First-principles data

[r2SCAN meta-GGA] amorphous InGaZnO4, O atom (bonded to 2 In, 1 Ga and 1 Zn; 3.79 Å from the defect) at an O vacancy (charge +2; the missing O was bonded to 1 In, 1 Ga and 2 Zn; nearest metals Ga at 2.0 Å, Zn at 2.1 Å, Zn at 2.2 Å, In at 2.4 Å and Ga at 3.5 Å) (remark: not checked against measurements; a learned potential made the glass; without the cell's charged background, about 0.2 eV higher per unit of positive charge; with the core hole its sign may differ): initial-state oxygen 1s core-electron binding energy minus its mean value in the film without defects = 0.89 eV, initial-state O 1s core-level binding energy shift relative to the same atom in the defect-free structure = 0.09 eV
[r2SCAN meta-GGA] a-InGaZnO (In:Ga:Zn = 1:3:6), O atom (bonded to 1 Ga and 3 Zn; to 4 Zn without the defect; 2.93 Å from the defect) at an O vacancy (charge 0; the missing O was bonded to 2 Ga and 1 Zn; nearest metals Ga at 1.3 Å, Ga at 1.3 Å, Zn at 3.0 Å, Zn at 3.0 Å and Zn at 3.5 Å) (remark: not checked against measurements; a learned potential made the glass; includes a lasting rearrangement of the glass; with the core hole its sign may differ): initial-state oxygen 1s core-electron binding energy minus its mean value in the film without defects = 0.05 eV, initial-state O 1s core-level binding energy shift relative to the same atom in the defect-free structure = 0.30 eV